CH3C adsorbed on Al-terminated NiAl(100)
functional: RPBE//rev-vdW-DF2
remark: the same calculation in rev-vdW-DF2 missed its lab check; some starts fell apart, so it may be short-lived
formation energy (against CH4(g) and H2(g)): 1.87 eV

α-cristobalite SiO2(101) with 4.9 single silanols per nm², band of the O-H stretch of weakly hydrogen-bonded OH bonded to Si (the higher in wavenumber of 2 such; one mode per cell) at the reacting site before the step Hf-O-H* + AlMe3 → Hf-O-AlMe2* + CH4 (earlier: HfCl4 binds at O-H and loses Cl as HCl, then H2O replaces the grafted group's Cl with OH, releasing HCl (three times)), 1.6 nm² cell
functional: rev-vdW-DF2
remark: not checked against measurements
infrared intensity (per cell, field normal to the surface): 2.9 km/mol

ordered Ga0.875Al0.125As (space group F-43m, #216), substitutional Cd impurity at the Al site, alloy with an ordered atomic arrangement
functional: DD-RSH-CAM
distance from the Cd atom to its nearest neighbour, As (charge 0): 2.57 Å
displacement of the Cd atom from the lattice site (charge 0): 0.01 Å
distance from the Cd atom to its nearest neighbour, As (charge -1): 2.58 Å
displacement of the Cd atom from the lattice site (charge -1): 0.02 Å

the reaction CHC* → C2* + H* on Si-terminated NbSi2(10-12) precovered with 11.7 Si per nm², 1.53 nm² cell
functional: harmonic transition-state theory on RPBE//rev-vdW-DF2
remark: the surface itself rearranges; the layer rearranges into a lower form than its reference; the layer has a lower arrangement that the search missed; the barrier may be too high, as the path starts above the reactants' lowest state; a lower path, on which other bonds change too, may exist
log10 of the backward rate constant in s⁻¹ (300 °C, per site at unit coverages): 0.2

the reaction HCHO* → CH2* + O* on Mo(110) precovered with 4.5 N(CH3)2 per nm², 1.12 nm² cell
functional: RPBE//rev-vdW-DF2
remark: the layer rearranges into a higher form than its reference, and a lower one may exist
activation barrier from the adsorbed reactant: 0.81 eV
reverse activation barrier from the separately adsorbed products: 2.25 eV
energy of the transition state less that on the clean surface, both relative to the gas: 1.20 eV

Pd2Si (space group P-62m, #189), Na_i diffusion
functional: r2SCAN meta-GGA
Bader charge of Na (at the transition state): 0.77 e
magnetic moment of Na (at the transition state): 0 μB
relaxation volume (at the transition state): 30.4 Å³
shortest Na-Pd distance (at the transition state): 2.44 Å
shortest Na-Si distance (at the transition state): 2.61 Å

beta-Ga2O3 (space group C2/m), F on O's site next to a vacancy of Ga, on the Ga site with 4 O neighbours at a mean 1.84 Å and the O site with 3 Ga neighbours at a mean 1.91 Å, net spin 1 μB at charge -1 and 0 μB at charge -2, in a metastable form at charge -2
functional: HSE06 hybrid DFT
remark: such barriers missed their lab check, and real ones can be far lower
classical capture barrier from the configuration-coordinate curves (electron capture at charge -1): 0.09 eV
Marcus capture barrier (electron capture at charge -1): 0.10 eV

Mg atom migration along the coincidence-matched Rh(111)/TiN(111) heterointerface with N-terminated TiN, 16:13 coincidence cell, rotation angle 13.9°, TiN strained by -0.4% and -0.4%
functional: r2SCAN meta-GGA
remark: this method missed its lab check; an idealized interface
energy of the substitutional Mg above the most stable state of Mg there: 0.00 eV
energy of the pair of substitutional Mg and a vacancy on Rh sites above the most stable state of Mg there: 0.40 eV

NbB2 (space group P6/mmm, #191), O_i diffusion, highest saddle point along the three-dimensional migration path, O adjacent to 2 B and 3 Nb
functional: r2SCAN meta-GGA
remark: the real crystal is probably full of vacancies, unlike this ideal one
vibrational energy ħω of O in the fixed host (lower of two modes across the path): 82 meV
vibrational energy ħω of O in the fixed host (higher of two modes across the path): 82 meV

a-ZrO2/a-Al2O3 stack, O atom (bonded to 3 Al at 1.74 to 1.85 Å; 2.4 Å from the defect's centre; 3.0 Å into the amorphous Al2O3 from the interface) at an O vacancy (charge 0; 2.0 Å into the amorphous Al2O3 from the interface) in a stack
functional: PBEsol ΔSCF on HSE06 geometries
remark: atoms' shifts narrowly missed their lab check; one small model of the interface; includes this model's interface dipole
core-level O 1s binding-energy shift (relative to the mean line inside the amorphous ZrO2 without the defect): 0.82 eV
initial-state part of the O 1s shift (relative to the mean line inside the amorphous ZrO2 without the defect): -0.30 eV
final-state (screening) part of the O 1s shift (relative to the mean line inside the amorphous ZrO2 without the defect): 1.12 eV

isolated Co adatom on Al(111) under 1.5% biaxial tensile strain
functional: DFT (PBEsol)
remark: the same calculation in r2SCAN+rVV10 missed its lab check on metal adatoms; the adatom is metastable, as it's lower once it enters or rearranges the surface; functionals disagree on its spin
adsorption energy from the free atom (negative if bound): -4.636 eV

cuprite Cu2O, substitutional Zn impurity at the Cu site next to the O vacancy, ground-state configuration in each charge state
functional: DD-r2SCAN
remark: the supercell may bias an open shell's anisotropy; not checked against measurements
lowest principal value of the elastic dipole (positive if it expands the crystal) (charge 0): -12.3 eV
middle principal value of the elastic dipole (positive if it expands the crystal) (charge 0): -11.9 eV
highest principal value of the elastic dipole (positive if it expands the crystal) (charge 0): -11.4 eV